Computed values

ωB97M-V//r²SCAN+rVV10 run on five-coordinate site of α-AlF3(01-12), reaction Al* + 3 F* + 3 Htfac(g) → Al vacancy + Al(tfac)3(g) + 3 HF(g) (tfac = trifluoroacetylacetonate) at a top Al atom (originally bonded to 5 F), 1.92 nm² cell (remark: r2SCAN+rVV10 missed its lab check on which materials etch) finished: overall reaction energy per atom removed = 3.96 eV